Computed values

When lutetium zinc platinum oxide (Lu₂ZnPtO₆) (C2/m, #12) (with the lattice vectors of La₂ZnPtO₆) is calculated with HSE06, the calculated band gap is 3.08 eV.